Formula & System & Method & Remark & Result \\
\hline
low-density a-InGaZnO$_{4}$ (ρ = 5.53 g/cm³) & O atom (neighbours Ga at 1.81 Å (which has 4 O), Ga at 1.83 Å (4 O), In at 2.18 Å (6 O)), defect-free, quenched sample 5, 1 eV broadening, energy scale calibrated to ZnO's measured peak & LAK with a full core hole on r2SCAN geometries & not checked against measurements; a learned potential made the glass & peak cross-section of the O K-edge absorption (1st of 3 peaks) 0.81 Mb; peak cross-section of the O K-edge absorption (2nd of 3 peaks) 1.00 Mb; peak cross-section of the O K-edge absorption (3rd of 3 peaks) 0.37 Mb \\
In-Ga-O in the amorphous phase (In:Ga at. ratio 1:5) & O atom (neighbours Ga at 1.83 Å (which has 5 O), Ga at 1.96 Å (5 O), In at 2.13 Å (6 O)), defect-free, quenched sample 7, 1 eV broadening, energy scale calibrated to ZnO's measured peak & r2SCAN with half a core hole & not checked against measurements; a learned potential made the glass & peak cross-section of the O K-edge absorption (1st of 3 peaks) 1.24 Mb; peak cross-section of the O K-edge absorption (2nd of 3 peaks) 0.92 Mb; peak cross-section of the O K-edge absorption (3rd of 3 peaks) 0.53 Mb \\
amorphous In-Ga-Zn-O (In:Ga:Zn = 1:4:1) & O atom (neighbours Ga at 1.82 Å (which has 4 O), Ga at 1.87 Å (5 O), Zn at 1.94 Å (4 O)), defect-free, quenched sample 6, 1 eV broadening, energy scale calibrated to ZnO's measured peak & LAK with a full core hole on r2SCAN geometries & not checked against measurements; a learned potential made the glass & peak cross-section of the O K-edge absorption (1st of 4 peaks) 0.94 Mb; peak cross-section of the O K-edge absorption (2nd of 4 peaks) 0.81 Mb; peak cross-section of the O K-edge absorption (3rd of 4 peaks) 0.52 Mb; peak cross-section of the O K-edge absorption (4th of 4 peaks) 0.42 Mb \\